Calculated properties

Compound, Case, Functional, Remark, Result
"Cl-doped amorphous In-Ga-O (one Cl_O, In:Ga = 3:1)", site mean, r²SCAN, a learned potential made the glass; not checked against measurements; a lower hop is often missed; one hop doesn't show how mobile it is, minimum E_a for a single Cl hop (q = +1) 1.29 eV
C interstitial close to the Si(001)/Si4O5N2 interface, "0.7 Å into the Si from interface 2, bonded to 1 H + 3 Si at charge +2, bonded to 3 Si at charge -2", HSE06, one site in one model; includes a wider rearrangement of the stack; its rebonding leaves an atom further out short of a bond; not converged with the cell's size; this method missed its lab check, defect effective U parameter centered on charge state -1 0.20 eV
gaseous ScH(iPr)2, name: hydridodiisopropylscandium, ωB97M-V//ωB97X-D3(BJ), -, proportion of Sc 3d character in the extra electron's orbital at the rearranged anion geometry 42 %; proportion of Sc 4s character in the extra electron's orbital at the rearranged anion geometry 29 %; residual weight of the rearranged anion's excess-electron orbital after projection onto the occupied free-atom shells 23 %; rms radius of the added electron's orbital after rearrangement of the anion 2.2 Å
TiN(111)/o-Hf0.5Zr0.5O2/TiN(111) capacitor with 5.6 excess O atoms/nm², "O atom (bonded to 1 Si at 1.65 Å, 1 Zr at 2.11 Å and 1 Hf at 2.12 Å; bonded to the added Si; 3.8 Å into the orthorhombic Hf0.5Zr0.5O2 from the electrode's outer plane that the polarization points away from) at Si on Zr's site (3.2 Å into the orthorhombic Hf0.5Zr0.5O2 from the electrode's outer plane that the polarization points away from) in a stack", r²SCAN ΔSCF, atoms' shifts narrowly missed their lab check; one small model of the interface; the oxide has a head-to-head domain wall, XPS binding-energy shift of O 1s from the same atom's defect-free value 1.13 eV
carbon-doped BAs (F-43m) with a dopant concentration of 5.7×10²⁰ atoms/cm³ (1.56% of the arsenic replaced), "periodic charge-neutral doping, pristine r2SCAN lattice constants, SOC not included", HSE06 on r²SCAN geometries, not checked against measurements, "band velocity at E_F normalised to the undoped value after correction for band folding by the dopant array 1; band-unfolding weight on the Fermi surface 98 %; fraction of the band's weight on carbon at the Fermi surface 1.0 %; Fermi-surface band character from the original atom on the dopant site, before substitution 0.9 %"
"(0001) face of low quartz (α-SiO2), terminated by geminal silanols at 9.7 per nm²", "N atom (in C6H20AlN3; bonded to 2 C and Al) of reacted Al(NMe2)3 (turned into C6H20AlN3 (with H2 from the slab, on O)), surface concentration Γ = 0.70 nm⁻²", PBEsol ΔSCF on r²SCAN+rVV10 geometries, not checked against measurements; other products may be lower, N 1s core-electron binding energy shift (ΔCEBE) from N bonded to 2 C and Al in an isolated Al(NMe2)3 molecule 0.38 eV
reaction W((CH3)3CN)2(N(CH3)2)2(g) + 3 SiH2Cl2(g) → WSi2(s) + 2 CH3C(CH2)CH3(g) + 2 CH3NCH2(g) + SiCl2(g) + 4 HCl(g) + 2 NH3(g), -, optB88-vdW//rev-vdW-DF2, "this method missed its lab check, putting depositions too far uphill", "E_elec(products) − E_elec(reactants) 6.71 eV; free energy of reaction, ΔG_r, at 200 °C and a partial pressure of 1 bar for each gas 1.51 eV; free energy of reaction, ΔG_r, at 300 °C and a partial pressure of 1 bar for each gas 0.49 eV; free energy of reaction, ΔG_r, at 400 °C and a partial pressure of 1 bar for each gas -0.52 eV"
monoclinic (P21/c) Hf0.25Zr0.75O2 with Ba on 3.12% of the cation sites and compensating vacancies on 1.56% of the O sites, "stress-free, one quasi-random Zr24Hf7BaO63 cell", LDA, not checked against measurements, tr(ε_∞)/3 5.21